Computed values

According to HSE06, Ge on C's site next to a vacancy of C in C (space group Fd-3m) (charge 0, spin 1, about D3d symmetry, nucleus: C with 4 C at 1.51 to 1.56 Å, 1.51 Å from the atom with the most spin, mean of 12 alike) has an isotropic ¹³C hyperfine coupling a of -3.73 MHz, an axial ¹³C hyperfine coupling b (A∥ = a + 2b) of 0.81 MHz, a net spin on the atom (in its Voronoi cell) of 0.006 electrons, a net s spin on the atom (in its PAW sphere) of -0.001 electrons and a net p spin on the atom (in its PAW sphere) of 0.003 electrons. At the ωB97M-V/SMD//B3LYP-D4 level, wet-chemical Si-Ge bond oxidation in SiGe (Si(GeH3)3-GeH3 cluster) by aqueous H2O2 containing NH3 (3 more explicit waters, c(etchant) = 1 mol/L, etchant preassembled, oxidation in multiple steps) (remark: this method missed its lab check; ωB97M-V's barriers for Ge and SiGe are far above those from measured etch rates) shows a Gibbs energy barrier at 25 °C (largest rise from the reactants or any minimum reached first) of 99.3 kJ/mol and a log10 of the Eyring rate per bond in s⁻¹ (25 °C, 1 mol/L of preassociated etchant) of -4.6. At the RPBE//r2SCAN+rVV10 level, the etch step *In + *AsH2 + HF(g) → *In-F + AsH3(g) (HF turning AsH2 into AsH3; once the site has reacted with 2 HF) on adsorbate-free InAs(110) (in-plane cell area of 1.57 nm²) (remark: not checked against measurements) shows an adsorption energy before reaction (negative if bound) of -0.40 eV, a reaction energy (from the separated reactants to the separated products) of 0.22 eV, a reaction energy (from the separated reactants to the separated products, at the best site found) of 0.06 eV, a reaction energy (from the separated reactants to the adsorbed products, before desorption) of -0.10 eV and a desorption energy of the gaseous product of 0.32 eV. At the HSE06 level, Mn on In's site in zinc-blende InP (space group F-43m) (net spin 4 μB at charge 0 and 5 μB at charge -1) (remark: depends on the cell's size) shows a transition level above valence band (0/-1) of 0.15 eV and a transition level below conduction band (0/-1) of 1.20 eV. In experiments on InP (F-43m), the defect level above the valence band is 0.22004 eV (for Mn, acceptor, infrared absorption) and the defect level above the valence band is 0.25 eV (for Mn, acceptor, DLTS). At the HSE06 on r2SCAN geometries level, an O atom (bonded to 1 In and 2 Ga; to 1 In, 1 Ga and 2 Zn without the defect; 1.59 Å from the defect) at an O vacancy (charge +2; the missing O was bonded to 3 Ga; nearest metals Ga at 1.9 Å, Ga at 2.1 Å, Ga at 2.4 Å, Ga at 3.3 Å and Ga at 3.3 Å) in amorphous In-Ga-Zn oxide (In:Ga:Zn = 1:3:2) (remark: such values missed their lab check; a learned potential made the glass; includes a lasting rearrangement of the glass) shows a quadrupole coupling C_Q of ¹⁷O of 6.16 MHz. According to PBEsol ΔSCF on HSE06 geometries, an N atom (bonded to 4 Si at 1.80 to 1.92 Å; 4.2 Å from the defect's centre; 1.0 Å into the amorphous SiO2 from the interface at the Si face (0001) of 4H-SiC) at an O vacancy (charge +2; 3.9 Å into the amorphous SiO2 from the interface at the Si face (0001) of 4H-SiC) in a stack of N-incorporated SiO2 on the polar surfaces of 4H-SiC (remark: atoms' shifts narrowly missed their lab check; one small model of the interface; not converged with the cell's size) has a core-level N 1s binding-energy shift (relative to the same atom without the defect) of 2.20 eV and an initial-state part of the N 1s shift (relative to the same atom without the defect) of 2.39 eV. At the r2SCAN on HSE06 geometries level, Co on B's site in BN (space group F-43m) (charge 0, spin 1, about Cs symmetry, nucleus: N with 3 B at 1.51 to 1.55 Å and 1 Co at 1.77 Å, 1.77 Å from the atom with the most spin) shows a net spin on the atom (in its Voronoi cell) of 0.043 electrons. According to PBEsol, lanthanum and fluorine co-doped monoclinic Hf0.5Zr0.5O2 (P21/c) with cation-site and anion-site dopant fractions of 3.12% and 1.56% respectively (no applied stress, one SQS realization with cell contents Zr16Hf15LaO63F) (remark: not checked against measurements) has an energy relative to the polar Pca21 phase of -48.5 meV per formula unit. According to r2SCAN+rVV10, the etch step CH3F(g) → CH3 (on 1 S) + F (on 1 Zn) (CH3F breaking its C-F bond) on sphalerite-type ZnS(110), clean surface (cell area 1.22 nm²) has a F-C distance at the transition state (a bond that the reaction breaks) of 1.92 Å and a lower bound on the transition state's imaginary frequency of 464 cm-1. According to PW6B95-D3(BJ)//ωB97X-D3(BJ), the homogeneous gas-phase protolytic reaction between Ti(OH)3F and H2O producing Ti(OH)4 and HF (remark: the same calculation in ωB97M-V missed its lab check on activation energies; the saddle lies below the separated products) has an activation enthalpy at 298 K (from separated reactants, singlet path) of 33.5 kJ/mol. According to transition-state theory on ωB97M-V//r2SCAN+rVV10, the etch step (*Ge)2(*GeH)Ge(SH) + H2O(g) → (*Ge)(*GeH)Ge(OH)(SH) + *GeH (H2O breaking the Ge-Ge back bond) on Ge(100)-(2×1) with one SH and one H on each dimer, all SH on the same side of the dimer row (at the site Ge, initially S at 2.26 Å and Ge at 2.45, 2.46, 2.50 Å, surface cell of 1.28 nm²) (remark: r2SCAN+rVV10 missed its lab check on barriers) has a log10 of the rate of crossing the barrier in s⁻¹ (from the gas at 1 Torr, per free site, 25 °C) of -22.1, a log10 of the rate of crossing the barrier in s⁻¹ (from the gas at 1 Torr, per free site, 250 °C) of -11.8, a log10 of the rate of crossing the barrier in s⁻¹ (from the gas at 1 Torr, per free site, 600 °C) of -6.3, a log10 of the rate constant of crossing the barrier in s⁻¹ (from the adsorbed state, 25 °C) of -18.2, a log10 of the rate constant of crossing the barrier in s⁻¹ (from the adsorbed state, 250 °C) of -5.3 and a log10 of the rate constant of crossing the barrier in s⁻¹ (from the adsorbed state, 600 °C) of 1.6. At the harmonic transition-state theory on rev-vdW-DF2 level, the reaction C5H6* → C5H5* + H* on the Rh(100) surface (remark: this method missed its lab check on barriers) shows a log10 of the forward rate constant in s⁻¹ (200 °C) of 12.1, a log10 of the forward rate constant in s⁻¹ (300 °C) of 12.3, a log10 of the forward rate constant in s⁻¹ (400 °C) of 12.4, a log10 of the backward rate constant in s⁻¹ (300 °C, per site at unit coverages) of 4.4 and a log10 of the reaction probability per collision from the gas (300 °C) of 0.0. At the HSE06 level, Si on Ga's site next to interstitial N in wurtzite GaN (space group P63mc) (in its lowest form at each charge) (remark: not checked against measurements) shows a relaxation volume (charge 0) of 6.6 Å³, a slope of the formation energy with tensile biaxial strain in the (001) plane (charge 0) of -105 meV/%, a slope of the formation energy with tensile strain under uniaxial stress along [100] (charge 0, minimum over orientations) of -67 meV/% and a slope of the formation energy with tensile strain under uniaxial stress along [100] (charge 0, maximum over orientations) of 27 meV/%. According to ωB97M-V/SMD//B3LYP-D4 with 12 explicit outer waters, aqueous-phase [GeF(OH)2]− (S = 0 state in trigonal-pyramidal geometry) has a total intrinsic atomic orbital charge on the outer waters of -0.35 e. According to HSE06 on r2SCAN geometries, an O atom (bonded to 2 Ga and 2 Zn; 2.93 Å from the defect) at interstitial H (charge -1; as a hydroxyl; nearest metals Ga at 2.5 Å, Zn at 2.6 Å, Ga at 2.7 Å, Zn at 2.7 Å and Zn at 2.7 Å) in a-Ga-Zn-O (cation ratio Ga:Zn = 1:2) (remark: such values missed their lab check; a learned potential made the glass; metals trap two of the electrons, and in HSE06 such forms are almost never as stable as charge +1) has a quadrupole coupling C_Q of ¹⁷O of 4.62 MHz. According to ωB97M-V/C-PCM//B3LYP-D4, the aqueous cleavage of the Ge-H bond of GeH2(GeH3)-H (a cluster model of germanium) by HF with H3O⁺ (3 additional explicit water molecules, 1 M preassociated etchant, direct pathway without adduct formation) (remark: this method missed its lab check) has a Gibbs energy of the reactant complex relative to the separated reactants (25 °C) of 48.9 kJ/mol, a Gibbs energy of the transition state relative to the separated reactants (Ge-F forms, Ge-H breaks and 3 H transfers, 25 °C) of 146.6 kJ/mol and a Gibbs energy of the product complex relative to the separated reactants (25 °C) of 20.1 kJ/mol.